Relaxed structures from a DFT study of these cases:
- the reaction MoOCl4* + H2 → MoHOCl3* + HCl on amorphous MoO3 with 4.1 OH per nm² (a model of molybdenum's native oxide), carrying the product of O-H* + MoCl5 → O-MoCl4* + HCl (with that O pulled off the surface)
- the reaction MoOCl4* + H2 → MoHCl4(OH)* on amorphous MoO3 with 4.1 OH per nm² (a model of molybdenum's native oxide), carrying the product of O-H* + MoCl5 → O-MoCl4* + HCl (with that O pulled off the surface)

They can include metastable forms and reference structures, such as a clean host or a free molecule. Learned potentials proposed many of the starting structures, and made any amorphous part.

A slab (Cl4H7Mo25O75, net moment 1 μB), relaxed in r2SCAN+rVV10 with the first 43 atoms held:
111
Lattice="13 0 0 -6.5 11.2583 0 0 0 30" pbc="T T F"
O -2.151 4.494 6
O -0.95 9.185 7.229
O 8.567 1.091 7.396
Mo -2.117 4.834 7.626
O -1.539 6.527 7.747
O 6.435 5.624 7.984
O 9.152 5.327 8.115
O -0.499 4.087 8.322
O 10.257 3.019 8.43
O 5.813 8.746 8.506
O 2.169 2.164 8.592
O 3.189 4.625 8.637
Mo -1.074 8.255 8.609
O 0.763 7.199 8.722
Mo 8.963 1.84 8.828
O 2.924 8.847 8.979
O 7.749 3.328 9.081
Mo 7.602 5.463 9.164
O -2.623 8.65 9.317
O 4.824 2.537 9.488
Mo 2.947 3.269 9.6
O 0.022 9.267 9.84
O 9.829 0.616 9.915
O -0.38 1.605 9.937
O 7.693 7.056 9.885
Mo 1.635 8.255 9.87
Mo -0.291 3.282 9.985
O -5.095 9.765 10.029
O 7.378 1.193 10.089
Mo 6.277 8.704 10.109
O -2.503 11.09 10.23
Mo 6.331 2.698 10.397
O 1.331 3.843 10.587
O 6.424 4.612 10.554
O -1.199 6.78 10.633
O 5.244 7.024 10.683
O 5.21 9.742 10.908
Mo -3.538 9.984 10.949
O 9.081 5.018 10.977
O -1.529 3.874 11.064
O 2.178 7.141 11.236
O 3.85 4.557 11.278
O 2.118 9.838 11.312
O 3.045 2.052 11.451
Mo 9.044 0.245 11.621
O 9.138 2.45 11.69
Mo 4.902 5.767 11.896
O -2.711 8.579 11.976
O 5.981 2.432 12.054
Mo 9.694 4.049 12.262
Mo -1.502 7.231 12.261
O -4.085 10.907 12.34
O 7.157 8.284 12.397
O 10.354 0.173 12.649
O 0.157 7.756 12.747
O 7.598 0.543 12.855
O 0.869 2.131 12.99
O -2.105 5.723 12.954
Mo 2.843 1.713 13.147
O 6.112 5.148 13.071
O 3.895 6.685 13.094
Mo 1.971 7.1 13.213
O 11.151 2.99 13.534
O 4.553 0.762 13.61
O 8.634 4.351 13.607
O 3.353 3.148 13.849
O 1.457 5.644 13.877
Mo 6.328 1.167 13.999
Mo 7.161 8.32 14.135
Mo -0.465 2.181 14.203
O -1.863 8.076 14.447
O 2.175 8.28 14.452
O 12.06 0.582 14.687
O 6.616 2.789 14.654
O -4.468 9.199 14.737
O 7.35 6.663 14.809
O 5.673 9.11 14.754
O 2.091 0.839 14.863
Mo 6.787 4.768 14.9
H -2.262 10.897 14.866
H 2.771 9.529 14.955
O 6.579 0.149 15.31
O 3.318 10.327 15.306
O -0.006 3.083 15.689
O 5.373 4.941 15.746
O -2.475 10.537 15.757
H -0.754 3.662 16.121
Mo -2.289 8.544 16.055
Mo 4.898 10.367 16.155
O 8.095 4.528 16.322
Mo -4.393 11.101 16.38
O -1.986 4.338 16.471
O -3.184 6.975 16.633
O -6.101 10.61 16.566
O -0.864 8.493 16.923
Mo 9.629 5.18 17.068
O 11.138 0.593 17.242
O 4.751 9.144 17.32
O -3.725 9.422 17.351
O 2.361 0.97 17.587
H -4.415 8.844 17.735
H 11.535 0.62 18.127
Cl 7.034 7.366 18.117
Cl 3.993 6.398 18.339
O 9.568 4.974 18.734
Mo 5.139 8.046 19.406
Cl 6.324 10.036 19.732
Cl 3.219 9.152 19.931
O 5.503 7.297 20.83
H 9.262 4.083 24.41
H 8.669 4.071 24.854

A slab (Cl4H7Mo25O75, net moment 1 μB), relaxed in r2SCAN+rVV10 with the first 43 atoms held:
111
Lattice="13 0 0 -6.5 11.2583 0 0 0 30" pbc="T T F"
O -2.151 4.494 6
O -0.95 9.185 7.229
O 8.567 1.091 7.396
Mo -2.117 4.834 7.626
O -1.539 6.527 7.747
O 6.435 5.624 7.984
O 9.152 5.327 8.115
O -0.499 4.087 8.322
O 10.257 3.019 8.43
O 5.813 8.746 8.506
O 2.169 2.164 8.592
O 3.189 4.625 8.637
Mo -1.074 8.255 8.609
O 0.763 7.199 8.722
Mo 8.963 1.84 8.828
O 2.924 8.847 8.979
O 7.749 3.328 9.081
Mo 7.602 5.463 9.164
O -2.623 8.65 9.317
O 4.824 2.537 9.488
Mo 2.947 3.269 9.6
O 0.022 9.267 9.84
O 9.829 0.616 9.915
O -0.38 1.605 9.937
O 7.693 7.056 9.885
Mo 1.635 8.255 9.87
Mo -0.291 3.282 9.985
O -5.095 9.765 10.029
O 7.378 1.193 10.089
Mo 6.277 8.704 10.109
O -2.503 11.09 10.23
Mo 6.331 2.698 10.397
O 1.331 3.843 10.587
O 6.424 4.612 10.554
O -1.199 6.78 10.633
O 5.244 7.024 10.683
O 5.21 9.742 10.908
Mo -3.538 9.984 10.949
O 9.081 5.018 10.977
O -1.529 3.874 11.064
O 2.178 7.141 11.236
O 3.85 4.557 11.278
O 2.118 9.838 11.312
O 3.044 2.052 11.452
Mo 9.045 0.244 11.621
O 9.139 2.45 11.691
Mo 4.902 5.767 11.896
O -2.711 8.579 11.976
O 5.982 2.431 12.054
Mo 9.694 4.05 12.262
Mo -1.502 7.231 12.261
O -4.085 10.907 12.34
O 7.159 8.283 12.396
O 10.356 0.172 12.648
O 0.157 7.756 12.747
O 7.6 0.543 12.856
O 0.869 2.131 12.991
O -2.105 5.723 12.954
Mo 2.844 1.713 13.147
O 6.113 5.148 13.07
O 3.895 6.685 13.094
Mo 1.972 7.1 13.214
O 11.152 2.991 13.535
O 4.554 0.762 13.609
O 8.634 4.352 13.608
O 3.353 3.148 13.85
O 1.457 5.644 13.878
Mo 6.329 1.167 13.998
Mo 7.161 8.32 14.134
Mo -0.464 2.182 14.204
O -1.862 8.076 14.446
O 2.174 8.28 14.451
O 12.06 0.584 14.689
O 6.617 2.789 14.653
O 5.673 9.113 14.749
O -4.468 9.198 14.737
O 7.347 6.664 14.81
O 2.091 0.839 14.863
Mo 6.786 4.768 14.899
H -2.262 10.896 14.866
H 2.771 9.534 14.955
O 6.579 0.15 15.311
O 3.317 10.333 15.302
O -0.005 3.084 15.69
O 5.371 4.94 15.744
O -2.474 10.537 15.757
H -0.754 3.663 16.122
Mo -2.289 8.544 16.054
Mo 4.899 10.368 16.151
O 8.093 4.529 16.323
Mo -4.393 11.1 16.38
O -1.987 4.337 16.47
O -3.186 6.975 16.63
O -6.1 10.607 16.564
O -0.866 8.491 16.923
Mo 9.628 5.181 17.067
O 11.142 0.59 17.245
O 4.749 9.142 17.314
O -3.725 9.422 17.351
O 2.358 0.969 17.587
H -4.415 8.844 17.735
H 11.534 0.603 18.132
Cl 7.032 7.37 18.121
Cl 3.991 6.396 18.332
O 9.568 4.976 18.733
Mo 5.13 8.049 19.399
Cl 6.309 10.044 19.728
Cl 3.205 9.152 19.915
O 5.49 7.305 20.827
H 5.258 3.651 23.283
H 5.438 4.225 23.716

A slab (Cl3H6Mo25O75, net moment 1 μB), relaxed in r2SCAN+rVV10 with the first 43 atoms held:
109
Lattice="13 0 0 -6.5 11.2583 0 0 0 30" pbc="T T F"
O -2.151 4.494 6
O -0.95 9.185 7.229
O 8.567 1.091 7.396
Mo -2.117 4.834 7.626
O -1.539 6.527 7.747
O 6.435 5.624 7.984
O 9.152 5.327 8.115
O -0.499 4.087 8.322
O 10.257 3.019 8.43
O 5.813 8.746 8.506
O 2.169 2.164 8.592
O 3.189 4.625 8.637
Mo -1.074 8.255 8.609
O 0.763 7.199 8.722
Mo 8.963 1.84 8.828
O 2.924 8.847 8.979
O 7.749 3.328 9.081
Mo 7.602 5.463 9.164
O -2.623 8.65 9.317
O 4.824 2.537 9.488
Mo 2.947 3.269 9.6
O 0.022 9.267 9.84
O 9.829 0.616 9.915
O -0.38 1.605 9.937
O 7.693 7.056 9.885
Mo 1.635 8.255 9.87
Mo -0.291 3.282 9.985
O -5.095 9.765 10.029
O 7.378 1.193 10.089
Mo 6.277 8.704 10.109
O -2.503 11.09 10.23
Mo 6.331 2.698 10.397
O 1.331 3.843 10.587
O 6.424 4.612 10.554
O -1.199 6.78 10.633
O 5.244 7.024 10.683
O 5.21 9.742 10.908
Mo -3.538 9.984 10.949
O 9.081 5.018 10.977
O -1.529 3.874 11.064
O 2.178 7.141 11.236
O 3.85 4.557 11.278
O 2.118 9.838 11.312
O 3.055 2.047 11.456
Mo 9.064 0.238 11.629
O 9.145 2.449 11.715
Mo 4.901 5.771 11.897
O -2.717 8.576 11.979
O 5.984 2.427 12.054
Mo 9.69 4.059 12.27
Mo -1.503 7.227 12.26
O -4.088 10.902 12.341
O 7.024 8.288 12.467
O 10.366 0.157 12.67
O 0.147 7.77 12.744
O 7.612 0.529 12.852
O -2.089 5.706 12.947
O 0.893 2.121 13.018
Mo 2.884 1.695 13.15
O 6.123 5.159 13.059
O 3.903 6.696 13.099
Mo 1.993 7.174 13.216
O 11.163 3.018 13.532
O 4.57 0.739 13.597
O 8.634 4.378 13.619
O 3.369 3.137 13.855
Mo 6.347 1.148 14
O 1.481 5.778 14.009
Mo -0.435 2.259 14.218
Mo 7.042 8.349 14.204
O 2.229 8.449 14.336
O -1.896 7.979 14.446
O 6.662 2.761 14.639
O -4.554 9.214 14.742
O 12.086 0.705 14.81
H -2.212 10.75 14.836
O 2.155 0.81 14.885
Mo 6.76 4.762 14.896
O 7.221 6.694 14.898
O 5.615 9.209 14.886
H 2.879 9.656 15.032
O 6.59 0.129 15.313
O 3.363 10.41 15.497
O 0.055 3.244 15.659
O 5.312 4.824 15.7
O -2.438 10.398 15.723
Mo -2.243 8.403 16.081
H -0.708 3.678 16.172
Mo 4.96 10.487 16.342
O 8.046 4.521 16.355
Mo -4.313 11.035 16.363
O -6.051 10.662 16.648
O -2.128 3.95 16.722
O -3.023 6.785 16.689
H 5.186 7.095 16.755
O -0.775 8.405 16.875
H 11.16 1.685 17.142
Mo 9.578 5.029 17.174
Cl 2.709 7.119 17.325
O -3.71 9.279 17.304
O 11.134 0.74 17.356
O 4.805 9.28 17.52
O 2.574 0.848 17.583
H -4.423 8.717 17.662
Mo 4.702 7.007 18.367
Cl 7.057 7.313 18.353
O 4.778 5.393 18.725
O 9.379 4.905 18.836
Cl 4.459 8.232 20.271

A slab (Cl4H7Mo25O75, net moment 1 μB), relaxed in r2SCAN+rVV10 with the first 43 atoms held:
111
Lattice="13 0 0 -6.5 11.2583 0 0 0 30" pbc="T T F"
O -2.151 4.494 6
O -0.95 9.185 7.229
O 8.567 1.091 7.396
Mo -2.117 4.834 7.626
O -1.539 6.527 7.747
O 6.435 5.624 7.984
O 9.152 5.327 8.115
O -0.499 4.087 8.322
O 10.257 3.019 8.43
O 5.813 8.746 8.506
O 2.169 2.164 8.592
O 3.189 4.625 8.637
Mo -1.074 8.255 8.609
O 0.763 7.199 8.722
Mo 8.963 1.84 8.828
O 2.924 8.847 8.979
O 7.749 3.328 9.081
Mo 7.602 5.463 9.164
O -2.623 8.65 9.317
O 4.824 2.537 9.488
Mo 2.947 3.269 9.6
O 0.022 9.267 9.84
O 9.829 0.616 9.915
O -0.38 1.605 9.937
O 7.693 7.056 9.885
Mo 1.635 8.255 9.87
Mo -0.291 3.282 9.985
O -5.095 9.765 10.029
O 7.378 1.193 10.089
Mo 6.277 8.704 10.109
O -2.503 11.09 10.23
Mo 6.331 2.698 10.397
O 1.331 3.843 10.587
O 6.424 4.612 10.554
O -1.199 6.78 10.633
O 5.244 7.024 10.683
O 5.21 9.742 10.908
Mo -3.538 9.984 10.949
O 9.081 5.018 10.977
O -1.529 3.874 11.064
O 2.178 7.141 11.236
O 3.85 4.557 11.278
O 2.118 9.838 11.312
O 3.045 2.052 11.451
Mo 9.043 0.245 11.62
O 9.136 2.45 11.689
Mo 4.902 5.767 11.896
O -2.712 8.579 11.976
O 5.981 2.432 12.054
Mo 9.694 4.049 12.261
Mo -1.502 7.231 12.261
O -4.085 10.908 12.339
O 7.157 8.284 12.396
O 10.353 0.174 12.648
O 0.157 7.756 12.747
O 7.597 0.542 12.855
O 0.871 2.134 12.99
O -2.104 5.723 12.954
Mo 2.844 1.713 13.147
O 6.113 5.149 13.07
O 3.895 6.685 13.094
Mo 1.971 7.1 13.213
O 11.15 2.987 13.533
O 4.553 0.761 13.61
O 8.635 4.35 13.608
O 3.355 3.148 13.85
O 1.458 5.643 13.877
Mo 6.327 1.167 13.999
Mo 7.16 8.319 14.134
Mo -0.465 2.178 14.202
O -1.863 8.076 14.447
O 2.174 8.279 14.452
O 12.063 0.576 14.679
O 6.615 2.789 14.653
O -4.47 9.201 14.736
O 7.353 6.662 14.807
O 5.671 9.107 14.754
O 2.09 0.84 14.863
Mo 6.786 4.768 14.899
H -2.262 10.896 14.867
H 2.77 9.53 14.953
O 6.579 0.15 15.312
O 3.317 10.33 15.299
O -0.012 3.076 15.692
O 5.372 4.944 15.744
O -2.476 10.537 15.758
H -0.762 3.657 16.122
Mo -2.29 8.543 16.055
Mo 4.897 10.369 16.148
O 8.093 4.527 16.323
Mo -4.395 11.101 16.38
O -1.988 4.335 16.469
O -3.185 6.973 16.631
O -6.102 10.609 16.564
O -0.866 8.491 16.924
Mo 9.627 5.179 17.066
O 11.139 0.599 17.232
O 4.746 9.148 17.317
O -3.728 9.42 17.35
O 2.358 0.968 17.587
H -4.418 8.842 17.732
H 11.541 0.628 18.114
Cl 7.026 7.366 18.107
Cl 3.982 6.403 18.324
O 9.568 4.974 18.733
Mo 5.131 8.047 19.396
Cl 6.32 10.033 19.728
Cl 3.212 9.153 19.925
O 5.493 7.293 20.818
H 9.182 3.974 24.303
H 8.747 4.232 24.844

A slab (Cl4H7Mo25O75, net moment 1 μB), relaxed in r2SCAN+rVV10 with the first 43 atoms held:
111
Lattice="13 0 0 -6.5 11.2583 0 0 0 30" pbc="T T F"
O -2.151 4.494 6
O -0.95 9.185 7.229
O 8.567 1.091 7.396
Mo -2.117 4.834 7.626
O -1.539 6.527 7.747
O 6.435 5.624 7.984
O 9.152 5.327 8.115
O -0.499 4.087 8.322
O 10.257 3.019 8.43
O 5.813 8.746 8.506
O 2.169 2.164 8.592
O 3.189 4.625 8.637
Mo -1.074 8.255 8.609
O 0.763 7.199 8.722
Mo 8.963 1.84 8.828
O 2.924 8.847 8.979
O 7.749 3.328 9.081
Mo 7.602 5.463 9.164
O -2.623 8.65 9.317
O 4.824 2.537 9.488
Mo 2.947 3.269 9.6
O 0.022 9.267 9.84
O 9.829 0.616 9.915
O -0.38 1.605 9.937
O 7.693 7.056 9.885
Mo 1.635 8.255 9.87
Mo -0.291 3.282 9.985
O -5.095 9.765 10.029
O 7.378 1.193 10.089
Mo 6.277 8.704 10.109
O -2.503 11.09 10.23
Mo 6.331 2.698 10.397
O 1.331 3.843 10.587
O 6.424 4.612 10.554
O -1.199 6.78 10.633
O 5.244 7.024 10.683
O 5.21 9.742 10.908
Mo -3.538 9.984 10.949
O 9.081 5.018 10.977
O -1.529 3.874 11.064
O 2.178 7.141 11.236
O 3.85 4.557 11.278
O 2.118 9.838 11.312
O 3.045 2.052 11.451
Mo 9.041 0.246 11.619
O 9.135 2.45 11.689
Mo 4.902 5.767 11.896
O -2.712 8.578 11.976
O 5.981 2.432 12.054
Mo 9.693 4.048 12.261
Mo -1.503 7.23 12.261
O -4.085 10.907 12.339
O 7.157 8.284 12.397
O 10.351 0.176 12.648
O 0.156 7.755 12.747
O 7.595 0.542 12.854
O 0.869 2.131 12.987
O -2.106 5.723 12.954
Mo 2.843 1.714 13.147
O 6.113 5.151 13.07
O 3.894 6.685 13.094
Mo 1.971 7.099 13.213
O 11.149 2.986 13.532
O 4.552 0.763 13.611
O 8.634 4.349 13.608
O 3.351 3.149 13.849
O 1.456 5.641 13.875
Mo 6.327 1.167 13.999
Mo 7.162 8.319 14.135
Mo -0.466 2.176 14.2
O -1.863 8.078 14.447
O 2.172 8.277 14.454
O 12.061 0.575 14.678
O 6.617 2.789 14.653
O -4.469 9.202 14.735
O 7.359 6.664 14.809
O 5.672 9.105 14.755
O 2.088 0.841 14.863
Mo 6.791 4.769 14.898
H -2.264 10.899 14.867
H 2.768 9.527 14.954
O 6.579 0.15 15.311
O 3.315 10.327 15.301
O -0.011 3.074 15.689
O 5.378 4.944 15.746
O -2.477 10.54 15.758
H -0.759 3.66 16.117
Mo -2.291 8.547 16.055
Mo 4.896 10.368 16.149
O 8.098 4.527 16.321
Mo -4.396 11.103 16.38
O -1.982 4.343 16.461
O -3.187 6.977 16.63
O -6.103 10.61 16.564
O -0.868 8.494 16.924
Mo 9.632 5.181 17.063
O 11.138 0.599 17.23
O 4.746 9.15 17.319
O -3.729 9.423 17.35
O 2.356 0.971 17.587
H -4.419 8.844 17.733
H 11.537 0.629 18.114
Cl 7.026 7.366 18.108
Cl 3.982 6.404 18.328
O 9.576 4.973 18.729
Mo 5.133 8.048 19.398
Cl 6.321 10.034 19.728
Cl 3.214 9.155 19.928
O 5.495 7.294 20.82
H 6.978 5.152 23.949
H 7.637 4.829 24.058

A slab (Cl4H5Mo25O75, net moment 1 μB), relaxed in r2SCAN+rVV10 with the first 43 atoms held:
109
Lattice="13 0 0 -6.5 11.2583 0 0 0 30" pbc="T T F"
O -2.151 4.494 6
O -0.95 9.185 7.229
O 8.567 1.091 7.396
Mo -2.117 4.834 7.626
O -1.539 6.527 7.747
O 6.435 5.624 7.984
O 9.152 5.327 8.115
O -0.499 4.087 8.322
O 10.257 3.019 8.43
O 5.813 8.746 8.506
O 2.169 2.164 8.592
O 3.189 4.625 8.637
Mo -1.074 8.255 8.609
O 0.763 7.199 8.722
Mo 8.963 1.84 8.828
O 2.924 8.847 8.979
O 7.749 3.328 9.081
Mo 7.602 5.463 9.164
O -2.623 8.65 9.317
O 4.824 2.537 9.488
Mo 2.947 3.269 9.6
O 0.022 9.267 9.84
O 9.829 0.616 9.915
O -0.38 1.605 9.937
O 7.693 7.056 9.885
Mo 1.635 8.255 9.87
Mo -0.291 3.282 9.985
O -5.095 9.765 10.029
O 7.378 1.193 10.089
Mo 6.277 8.704 10.109
O -2.503 11.09 10.23
Mo 6.331 2.698 10.397
O 1.331 3.843 10.587
O 6.424 4.612 10.554
O -1.199 6.78 10.633
O 5.244 7.024 10.683
O 5.21 9.742 10.908
Mo -3.538 9.984 10.949
O 9.081 5.018 10.977
O -1.529 3.874 11.064
O 2.178 7.141 11.236
O 3.85 4.557 11.278
O 2.118 9.838 11.312
O 3.043 2.052 11.451
Mo 9.044 0.245 11.621
O 9.138 2.45 11.691
Mo 4.902 5.767 11.896
O -2.711 8.579 11.976
O 5.981 2.431 12.054
Mo 9.694 4.05 12.262
Mo -1.502 7.23 12.261
O -4.085 10.907 12.34
O 7.161 8.28 12.395
O 10.355 0.175 12.649
O 0.157 7.755 12.746
O 7.598 0.542 12.855
O 0.868 2.131 12.992
O -2.105 5.722 12.954
Mo 2.843 1.712 13.147
O 6.112 5.147 13.071
O 3.895 6.684 13.094
Mo 1.972 7.1 13.213
O 11.151 2.99 13.536
O 4.553 0.761 13.608
O 8.635 4.352 13.607
O 3.351 3.147 13.85
O 1.458 5.643 13.878
Mo 6.327 1.166 13.997
Mo 7.162 8.318 14.133
Mo -0.465 2.181 14.205
O -1.86 8.076 14.445
O 2.175 8.28 14.451
O 12.06 0.582 14.69
O 6.615 2.789 14.652
O 5.674 9.111 14.746
O -4.466 9.196 14.737
O 7.346 6.662 14.808
O 2.089 0.837 14.862
Mo 6.785 4.767 14.899
H -2.263 10.896 14.864
H 2.77 9.533 14.955
O 6.578 0.15 15.311
O 3.316 10.332 15.304
O -0.007 3.082 15.691
O 5.367 4.936 15.74
O -2.475 10.536 15.755
H -0.756 3.662 16.121
Mo -2.289 8.543 16.053
Mo 4.899 10.365 16.15
O 8.09 4.528 16.323
Mo -4.393 11.1 16.38
O -1.991 4.337 16.467
O -3.187 6.975 16.628
O -6.1 10.607 16.563
O -0.867 8.49 16.923
Mo 9.625 5.181 17.066
O 11.139 0.585 17.245
O 4.748 9.135 17.308
O -3.724 9.421 17.35
O 2.359 0.969 17.585
H -4.414 8.844 17.736
H 11.542 0.603 18.128
Cl 7.037 7.375 18.122
Cl 3.993 6.387 18.317
O 9.568 4.976 18.732
Mo 5.125 8.039 19.394
Cl 6.287 10.04 19.739
Cl 3.188 9.123 19.901
O 5.483 7.284 20.818

A slab (Cl4H7Mo25O75, net moment 1 μB), relaxed in r2SCAN+rVV10 with the first 43 atoms held:
111
Lattice="13 0 0 -6.5 11.2583 0 0 0 30" pbc="T T F"
O -2.151 4.494 6
O -0.95 9.185 7.229
O 8.567 1.091 7.396
Mo -2.117 4.834 7.626
O -1.539 6.527 7.747
O 6.435 5.624 7.984
O 9.152 5.327 8.115
O -0.499 4.087 8.322
O 10.257 3.019 8.43
O 5.813 8.746 8.506
O 2.169 2.164 8.592
O 3.189 4.625 8.637
Mo -1.074 8.255 8.609
O 0.763 7.199 8.722
Mo 8.963 1.84 8.828
O 2.924 8.847 8.979
O 7.749 3.328 9.081
Mo 7.602 5.463 9.164
O -2.623 8.65 9.317
O 4.824 2.537 9.488
Mo 2.947 3.269 9.6
O 0.022 9.267 9.84
O 9.829 0.616 9.915
O -0.38 1.605 9.937
O 7.693 7.056 9.885
Mo 1.635 8.255 9.87
Mo -0.291 3.282 9.985
O -5.095 9.765 10.029
O 7.378 1.193 10.089
Mo 6.277 8.704 10.109
O -2.503 11.09 10.23
Mo 6.331 2.698 10.397
O 1.331 3.843 10.587
O 6.424 4.612 10.554
O -1.199 6.78 10.633
O 5.244 7.024 10.683
O 5.21 9.742 10.908
Mo -3.538 9.984 10.949
O 9.081 5.018 10.977
O -1.529 3.874 11.064
O 2.178 7.141 11.236
O 3.85 4.557 11.278
O 2.118 9.838 11.312
O 3.039 2.052 11.455
Mo 9.047 0.244 11.621
O 9.139 2.449 11.691
Mo 4.902 5.767 11.898
O -2.713 8.577 11.975
O 5.982 2.43 12.054
Mo 9.694 4.05 12.261
Mo -1.501 7.232 12.261
O -4.086 10.906 12.339
O 7.15 8.284 12.404
O 10.354 0.172 12.653
O 0.159 7.763 12.742
O 7.6 0.539 12.851
O 0.863 2.133 13.003
O -2.102 5.724 12.954
O 6.108 5.149 13.07
O 3.894 6.693 13.094
Mo 2.848 1.714 13.152
Mo 1.978 7.121 13.212
O 11.148 2.99 13.537
O 4.551 0.766 13.611
O 8.635 4.352 13.606
O 3.347 3.154 13.849
O 1.463 5.676 13.9
Mo 6.332 1.159 13.999
Mo 7.157 8.317 14.142
Mo -0.47 2.186 14.212
O -1.855 8.077 14.443
O 2.187 8.324 14.431
O 12.045 0.584 14.71
O 6.632 2.772 14.655
O -4.463 9.19 14.734
O 7.343 6.664 14.813
O 5.669 9.116 14.767
O 2.095 0.842 14.866
Mo 6.788 4.761 14.903
H 2.774 9.536 14.936
H -2.259 10.896 14.866
O 6.579 0.132 15.305
O 3.318 10.331 15.328
O -0.027 3.097 15.689
O 5.375 4.909 15.753
O -2.472 10.535 15.756
Mo -2.295 8.54 16.049
H -0.791 3.671 16.137
Mo 4.91 10.393 16.139
O 8.113 4.515 16.327
Mo -4.385 11.102 16.383
O -1.971 4.331 16.522
O -3.19 6.966 16.613
O -6.092 10.614 16.559
O -0.878 8.484 16.929
Mo 9.626 5.181 17.081
O 11.161 0.591 17.26
O 4.763 9.177 17.348
O -3.733 9.414 17.346
O 2.373 0.968 17.591
H -4.444 8.837 17.7
H 11.561 0.561 18.148
Cl 3.936 6.528 18.112
Cl 6.993 7.41 18.075
O 9.535 5.013 18.752
Mo 5.012 8.203 19.261
Cl 3.148 9.496 19.703
Cl 6.25 10.197 19.695
H 3.887 7.447 20.163
O 5.83 7.498 20.772
H 6.791 7.633 20.798
